{"formula": "zinc-blende GaAs", "sg": "F-43m", "case": "Os on Ga's site, charge 0, spin 1/2, about C3v symmetry, nucleus: As with 4 Ga at 2.45 to 2.46 Å, 6.24 Å from the atom with the most spin, mean of 3 alike", "xc": "DD-PBE0 on HSE06 geometries", "remark": "sensitive to the k-mesh", "eQV_zz/h at the ⁷⁵As nucleus [MHz]": 7.19, "spin density integrated over the atom's Voronoi cell [electrons]": 0.020}